First-principles data

CHCHCH* dissociation into C2H2* and CH* on Co(0001) was studied in optB88-vdW//rev-vdW-DF2 (remark: not checked against measurements), where its reaction energy for separately adsorbed reactants and products equals -0.28 eV.

Within r2SCAN+rVV10//rev-vdW-DF2, Al–Br bond cleavage in surface-bound Al(N(CH3)2)2Br, giving adsorbed Al(N(CH3)2)2 and adsorbed Br, on Al-terminated D023 ZrAl3(110) (remark: this method puts whole depositions too far uphill) is found to have a reaction energy for separately adsorbed reactants and products of 0.06 eV.

the Rh(CH2CHCH2)(CO)2* + H* → Rh(CO)2* + CH3CHCH2* step on the (100) surface of Rh was studied in r2SCAN+rVV10//rev-vdW-DF2 (remark: this method puts whole depositions too far uphill), where its reaction energy for separately adsorbed reactants and products equals 0.16 eV.

Within RPBE//rev-vdW-DF2, SiBrN(CH3)2* → SiN(CH3)2* + Br* on the Si-terminated Mo5Si3(110) surface (remark: not checked against measurements) is found to have a reaction energy for separately adsorbed reactants and products of -0.72 eV.

The reaction Si-N + HBr → Si-Br + H-N of one molecule with one Si-N bond in non-crystalline SiBCN with 8 atom % H (represented by Si28B24N54C8H10) (mean from a sample of 3 typical bonds) was studied in r2SCAN on r2SCAN+rVV10 geometries (remark: the same calculation in r2SCAN+rVV10 missed its lab check on reaction energies; the glass is a bond-switching model; this glass's gap and easiest reactions may be those of defects; many such bonds gave no path; at some sites the attacked bond doesn't fully break), where its overall reaction energy from the free gas molecule and guest-free glass to the product (negative if downhill) equals 4.07 eV.

The etch step *PdCl + *Cl → PdCl2(g) (the Pd is an adatom, and takes Cl from the terrace) on Pd(111) with 1.0×10¹⁴ Cl/cm² on its terrace (in-plane supercell area: 1.05 nm2) was studied in r2SCAN+rVV10 (remark: not checked against measurements; r2SCAN+rVV10's magnetism here may be an artefact; the open-shell product is less sure), where its energy change of reaction through to fully separated products equals 3.98 eV and its E_des of the gaseous product equals 4.29 eV.

Within HSE06-D3(BJ)//r2SCAN+rVV10, the etch step (*N)2(*NH)Si(NH2) + HF(g) + HF(g) → (*N)(*NH)SiF(NH2) + *NH + HF(g) (HF breaking the Si-N back bond (to *N), with a second HF as the proton's relay) on beta-Si3N4 (0001) surface bearing 6.0 NH2 and 6.0 NH per nm² (in-plane supercell area: 1.50 nm2) (remark: not checked against measurements) is found to have a net reaction energy including product desorption, relative to the separated reactants of 0.71 eV, an energy of the separated products relative to the separated reactants, at the most favourable site found of -0.21 eV and a reaction energy from the separated reactants to the adsorbed products, before desorption of 0.44 eV.

The etch step F2(g) → F (on 1 O and 2 Ti) + F (on 1 Ti), with the surface's Ti-O parted (F2 breaking its F-F bond) on bare anatase TiO2(001) (1.28 nm² cell) was studied in ωB97M-V//r2SCAN+rVV10 (remark: not checked against measurements; the surface is metastable, as it has a lower form), where its reaction energy with the separated reactants as the zero of energy equals -3.54 eV.

The reaction F* + H* → HF(g) (recombinative desorption) at facing atoms of two dimer rows (Si-F and Ge-H) on otherwise H-terminated Si(001)-(2×1) (computational cell spanning 2.36 nm^2) was studied in RPBE//r2SCAN+rVV10 (remark: not checked against measurements; a state with two lone dangling bonds may have a lower, spin-polarized form), where its E(separated products) − E(initial state) equals 2.67 eV, its ΔE_rxn to the adsorbed products, prior to product desorption equals 2.55 eV and its gaseous product desorption energy equals 0.12 eV.

Within r2SCAN+rVV10//rev-vdW-DF2, the decomposition of surface-bound HCOOH to surface-bound COOH and H on Mo(321) with 9.0 coadsorbed CO per nm² (periodic surface cell of 1.11 square nanometres) (remark: not checked against measurements; the surface itself rearranges; the layer rearranges into a higher form than its reference, and a lower one may exist; the layer has a lower arrangement that the search missed; the search may have missed a lower arrangement of the layer) is found to have a reaction energy for separately adsorbed reactants and products of -0.33 eV.

The reaction O-H* + Ga(NMe2)3 → O-Ga(NMe2)2* + HNMe2 (first ligand exchange) on hydroxylated rutile SnO2(110) with 4.7 on-top OH and 4.7 bridging OH per square nanometre (1.29 nm² simulation cell) was studied in rev-vdW-DF2//r2SCAN+rVV10 (remark: not checked against measurements; a structure isn't fully relaxed; charge probably enters the slab's conduction band, so it's sensitive to the k-mesh and method; sensitive to the slab's thickness), where its best-site reaction energy including product desorption, from separated reactants to separated products (best of the sites found) equals -0.90 eV.

CH2N(ads) → CH2(ads) + N(ads) on Ti5Si3(0001) with mixed Si/Ti termination was studied in optB88-vdW//rev-vdW-DF2 (remark: not checked against measurements; the program warned about an electronic state; an adsorbed atom has sunk below the surface), where its reaction energy for separately adsorbed reactants and products equals -2.86 eV.

The reaction Zr-O + HBr → Zr-Br + H-O of one molecule with one Zr-O bond in a-ZrO2 (lowest value found among bonds of this type) was studied in r2SCAN on r2SCAN+rVV10 geometries (remark: the same calculation in r2SCAN+rVV10 missed its lab check on reaction energies; a learned potential made the glass; the search is unsure in glasses with a metal; the attacked bond doesn't fully break), where its overall reaction energy from the free gas molecule and guest-free glass to the product (negative if downhill) equals -0.02 eV.

Within rev-vdW-DF2, the reaction Al(CH3CH(CH2)CH3)(dmap)* → Al(dmap)* + CH3CH(CH2)CH3* on Al-terminated NiAl(100) (dmap: 1-dimethylamino-2-propoxide) (remark: this method puts whole depositions too far uphill) is found to have a reaction energy for separately adsorbed reactants and products of -0.26 eV.

Within r2SCAN+rVV10, the reaction Al-O + HF → Al-F + H-O of one molecule with one Al-O bond in a-MgAl2O4 (Al–O scission at a site chosen as representative, 1.73 Å bond, target Al bound to 4 O, leaving-group O shared by 2 Al and 2 Mg at 118°, 127° and 130° to the cleaved bond) (remark: this method missed its lab check on reaction energies; a learned potential made the glass; other bonds change too; the search is unsure in glasses with a metal; the molecule falls apart with no barrier; the attacked bond doesn't fully break) is found to have an overall reaction energy from the free gas molecule and guest-free glass to the product (negative if downhill) of -0.59 eV.

Within r2SCAN+rVV10//rev-vdW-DF2, the reaction SiF4* → SiF3* + F* on Ru/Si-terminated CsCl-type RuSi(110) precovered with 3.1 Cl per nm² (periodic surface cell of 0.97 square nanometres) (remark: not checked against measurements) is found to have a reaction energy for separately adsorbed reactants and products of -0.36 eV.

Within r2SCAN+rVV10//rev-vdW-DF2, the reaction dmap* + HI* → Hdmap* + I* on Cu(111) (Hdmap: 1-dimethylamino-2-propanol, dmap: 1-dimethylamino-2-propoxide) (remark: not checked against measurements) is found to have a reaction energy for separately adsorbed reactants and products of -1.29 eV.

Within rev-vdW-DF2, the dissociation of adsorbed N2H4 into 2 adsorbed NH2 on Ru(10-15) with 8.9 preadsorbed NH per nm² (periodic surface cell of 1.35 square nanometres) (remark: not checked against measurements) is found to have a reaction energy for separately adsorbed reactants and products of -2.22 eV.

The etch step (*Ge)Ge(OH)3 + HF(g) → *GeH + GeF(OH)3(g) (HF breaking the last Ge-Ge back bond; once the site has reacted with 2 H2O) on hydrogen-terminated germanium (111) with one Ge-H bond per top-layer atom (lateral cell size: 1.25 nm²) was studied in RPBE//r2SCAN+rVV10 (remark: not checked against measurements; may include the relief of strain in an etched pit), where its energy of the separated products relative to the separated reactants equals -0.87 eV, its reaction energy from separated reactants to adsorbed products equals -0.57 eV and its desorption energy of the gas-phase product equals -0.29 eV.

Within rev-vdW-DF2 on r2SCAN+rVV10 geometries, the reaction Ta-N + CH3OH → Ta-OCH3 + H-N of one molecule with one Ta-N bond in a-Ta3N5 (single reaction site picked for a low TS: breaking bond 1.98 Å, first shell of attacked Ta 5 N, first shell of leaving N 3 Ta, angles to the bond at leaving atom 95° and 159°) (remark: the same calculation in r2SCAN+rVV10 missed its lab check on reaction energies; a learned potential made the glass; the search is unsure in glasses with a metal; the attacked bond doesn't fully break) is found to have an overall reaction energy from the free gas molecule and guest-free glass to the product (negative if downhill) of 0.76 eV.

Within RPBE//rev-vdW-DF2, CH2CNCH2* → CH2NCCH* + H* on Al/Cu-terminated η2-CuAl(001) (axes b < c < a) (remark: not checked against measurements) is found to have a reaction energy for separately adsorbed reactants and products of 0.34 eV.

Within optB88-vdW//rev-vdW-DF2, HCHO(ads) → HCO(ads) + H(ads) on clean Si-terminated ZrSi2(021), axes c < a < b (remark: not checked against measurements) is found to have a reaction energy for separately adsorbed reactants and products of 0.20 eV.

Within RPBE//r2SCAN+rVV10, the ligand transfer F* + SiCl4 → Cl* + SiFCl3, which hands Cl to a top Al atom (originally bonded to 5 F; already with 1 Cl in place of as many F) on 5-fold site of α-AlF3(01-12) (in-plane supercell area: 1.92 nm2) (remark: not checked against measurements; other bonds change too) is found to have a reaction energy from the separated reactants to the adsorbed products, before desorption of 1.39 eV.

AlCpCl2* → AlCpCl* + Cl* on the Al/Ru-terminated RuAl(110) surface was studied in rev-vdW-DF2 (remark: this method puts whole depositions too far uphill; an adsorbate's ring lies on the surface, and has nearly left its metal), where its reaction energy for separately adsorbed reactants and products equals 0.29 eV.

Within optB88-vdW//rev-vdW-DF2, the decomposition of surface-bound SiH2I2 to surface-bound SiH2I and I on Si-terminated IrSi(011) (b < a < c) bearing an F precoverage of 5.1 per nm² (periodic surface cell of 1.57 square nanometres) (remark: not checked against measurements; it may split as it lands; a bond is so stretched that an adsorbate may be little more than its pieces; an adsorbed state may be short-lived) is found to have a reaction energy for separately adsorbed reactants and products of -1.66 eV.

Within r2SCAN+rVV10, the reaction CH3* + H* → CH4(g) (recombinative desorption) at facing atoms of two dimer rows (Ge-CH3 and Sn-H) on Ge(001)-(2×1) with no spectator adsorbates around the reaction site (2.56 nm² simulation cell) (remark: not checked against measurements) is found to have a net reaction energy to the desorbed, separated products of 0.17 eV, a reaction energy with products still adsorbed of 0.07 eV and a product desorption energy of 0.10 eV.

Within RPBE//r2SCAN+rVV10, the etch step (*N)(*O)2Si(OH) + H2O(g) → (*N)(*O)Si(OH)2 + *OH (H2O breaking the Si-O back bond, with a neighbouring group of the surface as the proton's relay) on a-Si2N2O (1.7 NH2 nm⁻², 3.4 OH nm⁻², 3.4 NH nm⁻²) (four-coordinate Si site, Si-O = 1.62/1.63/1.63 Å and Si-N = 1.71 Å in the initial state, 1.63 Å bond dissociates, 1.18 nm² periodic cell) (remark: not checked against measurements; its edge-sharing tetrahedra may be unusually reactive; one patch of a glass that a learned potential made; one site of one small amorphous model; the surface is metastable, as it has a lower form) is found to have a product energy minus the sum of the isolated reactant energies of 0.57 eV.

Within rev-vdW-DF2, the reaction SiH4* → SiH3* + H* on Si-terminated Mo3Si(110) precovered with 8.9 Cl per nm² (1.35 nm² cell) (remark: not checked against measurements; the layer rearranges into a higher form than its reference, and a lower one may exist) is found to have a reaction energy for separately adsorbed reactants and products of 0.55 eV.

Within rev-vdW-DF2, the reaction Al(CH3)3* → Al(CH3)2* + CH3* on Al-terminated θ-CuAl2(001) precovered with 6.8 I per nm² (1.46 nm² cell) (remark: this method puts whole depositions too far uphill; the surface itself rearranges) is found to have a reaction energy for separately adsorbed reactants and products of -0.03 eV.

Within rev-vdW-DF2//r2SCAN+rVV10, the etch step (*F)(*O)3ZnF → the surface without it + ZnF2(g) (ZnF2 leaving; once the site has reacted with 2 HF) on clean wurtzite ZnO(10-10) surface (lateral cell size: 1.34 nm²) (remark: not checked against measurements) is found to have a rxn energy (to sep. products) of 3.02 eV and a desorption energy of the gas-phase product of 1.41 eV.

Within r2SCAN+rVV10//rev-vdW-DF2, the dissociation of adsorbed H2O2 into 2 adsorbed OH on Ir(111) with 2.9 preadsorbed CH2CHCH2 per nm² (periodic surface cell of 1.03 square nanometres) (remark: not checked against measurements) is found to have a reaction energy for separately adsorbed reactants and products of -2.97 eV.

The reaction Ti-O + NH3 → Ti-NH2 + H-O of one molecule with one Ti-O bond in a-TiSi2O6 (one 1.82 Å bond chosen for a low-energy saddle point, first coordination shell 6 O around the attacked Ti and 1 Si + 1 Ti around the leaving O, whose bond angle is 140°) was studied in r2SCAN on r2SCAN+rVV10 geometries (remark: the same calculation in r2SCAN+rVV10 missed its lab check on reaction energies; a learned potential made the glass; other bonds change too; the search is unsure in glasses with a metal; the attacked bond doesn't fully break), where its overall reaction energy from the free gas molecule and guest-free glass to the product (negative if downhill) equals -0.29 eV.